{"formula": "hydroxylated monoclinic HfO2(-111), with 2.3 terminal OH and 2.3 bridging OH per nm²", "case": "C atom (in C2H6HfO2; bonded to 3 H and O; C-O 1.43 Å) of the adsorbed product of the step O-H* + O-Hf(OMe)3* → (O)2Hf(OMe)2* + MeOH (earlier: Hf(OMe)4 monomer binds at O-H and loses OMe as MeOH), coverage 0.76 per nm²", "xc": "r2SCAN ΔSCF on r2SCAN+rVV10 geometries", "remark": "not checked against measurements; the product may have lower forms", "shift in carbon 1s binding energy from that of C bonded to 3 H and O in vapor-phase hafnium tetramethoxide [eV]": -1.09, "initial-state part of the C 1s shift (relative to C bonded to 3 H and O in gaseous Hf(OMe)4) [eV]": 0.18, "final-state (screening) part of the C 1s shift (relative to C bonded to 3 H and O in gaseous Hf(OMe)4) [eV]": -1.27}
{"formula": "(2×2)-O_hcp/Ru(0001) at θ_O = 0.25", "case": "C atom (in CF; bonded to F, and to 3 Ru of the surface) of reacted CF2 (split into CF (on Ru) and F (on Ru)), coverage 0.99 per nm²", "xc": "PBEsol ΔSCF on r2SCAN+rVV10 geometries", "remark": "not checked against measurements; other products may be lower", "XPS chemical shift of C 1s vs. C bonded to 2 F in CF2(g) (adsorbate-free surface work function added) [eV]": -7.59}
{"formula": "α-cristobalite SiO2(101) with 4.9 Q³ silanols/nm²", "case": "C atom (in C7H5O2Ru; bonded to H, 2 C and Ru; one of 5 alike) of the adsorbed product of the step O-H* + RuCpEt(CO)2 → O-Ru(C5H5)(CO)2* + C2H6, coverage 0.61 per nm²", "xc": "PBEsol ΔSCF on r2SCAN+rVV10 geometries", "remark": "not checked against measurements; the product may have lower forms", "core-level C 1s binding-energy shift (relative to C bonded to H, 2 C and Ru in gaseous RuCpEt(CO)2) [eV]": 0.61}
{"formula": "clean Mo(110) surface", "case": "C atom (bonded to 2 H, O and C) of intact adsorbed BuOH, coverage 0.89 per nm²", "xc": "RPBE ΔSCF on r2SCAN+rVV10 geometries", "remark": "not checked against measurements", "core-level C 1s binding-energy shift (relative to C bonded to 2 H, O and C in gaseous BuOH, after adding the adsorbate-free surface's work function) [eV]": -0.84}
{"formula": "hydroxylated α-Al2O3(0001), with 15.3 bridging OH per nm²", "case": "C atom (in C8H24N4Ta; bonded to 3 H and N; one of 8 alike) of the adsorbed product of the step O-H* + Ta(NMe2)5 → O-Ta(NMe2)4* + HNMe2, coverage 0.73 per nm²", "xc": "r2SCAN ΔSCF on r2SCAN+rVV10 geometries", "remark": "not checked against measurements; the product may have lower forms", "core-level C 1s binding-energy shift (relative to C bonded to 3 H and N in gaseous Ta(NMe2)5) [eV]": -1.21, "initial-state part of the C 1s shift (relative to C bonded to 3 H and N in gaseous Ta(NMe2)5) [eV]": -0.42, "final-state (screening) part of the C 1s shift (relative to C bonded to 3 H and N in gaseous Ta(NMe2)5) [eV]": -0.79}
{"formula": "Cl/Si(100)-(2×1) (1 ML, one Cl per dimer atom)", "case": "C atom (in C6H10; bonded to 2 H and 2 C; one of 2 alike) of reacted 3-hexyne (turned into C6H10Cl (with Cl from the slab, on Si)), coverage 0.85 per nm²", "xc": "HSE06 ΔSCF on r2SCAN+rVV10 geometries", "remark": "not checked against measurements; other products may be lower", "core-level C 1s binding-energy shift (relative to C bonded to 2 H and 2 C in gaseous hexyne) [eV]": -1.20}
{"formula": "clean C54 TiSi2(001) surface", "case": "C atom (bonded to 2 F and C, and to Si of the surface) of intact adsorbed hexafluorobutadiene, coverage 0.64 per nm²", "xc": "r2SCAN ΔSCF on r2SCAN+rVV10 geometries", "remark": "not checked against measurements; the thin slab distorts; the surface is metastable, as it has a lower form; at best metastable, as a reacted form is lower", "C 1s binding energy shift with respect to C bound to 2 F and another C in gaseous C4F6 (adsorbate-free surface's work function added) [eV]": -4.01, "initial-state part of the C 1s XPS chemical shift relative to carbon with 2 F and one C as bonded neighbors in C4F6 vapor (work function of the surface before adsorption added) [eV]": -0.94, "final-state relaxation component of the C 1s chemical shift referenced to C bonded to 2 F and C in the free C4F6 molecule after adding the work function of the surface without the adsorbate [eV]": -3.07}